Computed values

Within PBE, rock-salt HfN [Fm-3m] is found to have a DOS within ~0.2 eV of E_F of 0.313 states/eV per atom and an average band velocity magnitude at E_F of 10.63 10⁵ m/s.